LDA run on WSnSeTe₃ in P3m1 (remark: doubtful: it includes the strain energy of another functional's geometry) finished: ΔHf = -0.02 eV per atom
RPBE+D3 run on Sn₂Zn₂Se₃Te₃ in Cm (remark: doubtful: it includes the strain energy of another functional's geometry) finished: ΔHf = -0.22 eV per atom
PBE run on PtWTe₄ in P2/m (remark: doubtful: it includes the strain energy of another functional's geometry) finished: ΔHf = 0.03 eV per atom
PBEsol run on L12 Ni3Ge in Pm-3m finished: ΔHf = -0.34 eV per atom; vs experimental value: formation enthalpy -117 kJ/mol